Computed values

amorphous phase of InGaZnO4 (3 K/ps quench), Zn atom (bonded to 5 O at 1.93 to 2.25 Å), defect-free, melt-quenched sample 5 by r²SCAN (remark: such values missed their lab check; a learned potential made the glass) → quadrupole coupling C_Q of ⁶⁷Zn -6.1 MHz, field-gradient asymmetry η 0.15